Simulation summary

compound, space group, case, method, strain perpendicular to the (0001) plane [%]
Ge2VSbTe5, P3m1, +1.6% biaxial strain in the (0001) plane, rev-vdW-DF2, -1.422
6H-ZnS, P63mc, -4.5% biaxial strain in the (0001) plane, PBE, 2.847
Ga5AlN6, "P3m1, no. 156", +1.6% biaxial strain in the (0001) plane, PBEsol, -0.779
K2NaCl3, P-3m1, -1.2% biaxial strain in the (0001) plane, PBE, 1.032
Sc2TeSe, P3m1, +1.6% biaxial strain in the (0001) plane, PBE+D3(BJ), -1.337
Si3As3N, "P6_3/m, no. 176", +1.5% biaxial strain in the (0001) plane, r2SCAN, -1.191
ordered W0.75Mo0.25S2, "P-6m2, no. 187", +1.2% biaxial strain in the (0001) plane, PBE+D3(BJ), -0.394
MoCu5, R-3c, +3% biaxial strain in the (0001) plane, LDA, -2.722
YbC6, "P6_3/mmc, no. 194", -1.5% biaxial strain in the (0001) plane, PBEsol, 1.317
AgLaNCl, "R3m, no. 160", +3% biaxial strain in the (0001) plane, PBEsol, -3.328
Ti4ZnSnN2, "P-6m2, no. 187", +1% biaxial strain in the (0001) plane, LDA, -0.811
ordered PbS0.6Te0.4, "R-3m, no. 166", -1.6% biaxial strain in the (0001) plane, PBEsol, 1.766
magnesium silicon arsenide (MgSiAs2), "R-3m, no. 166", +3% biaxial strain in the (0001) plane, PBEsol, -2.445
InGa3Al2N6, P3m1, -1.2% biaxial strain in the (0001) plane, PBE, 0.605
Hf4AlN3, P63/mmc, -1% biaxial strain in the (0001) plane, PBEsol, 0.766
indium gallium zinc oxide (InGaZnO4), "R3m, no. 160", +1% biaxial strain in the (0001) plane, PBEsol, -0.976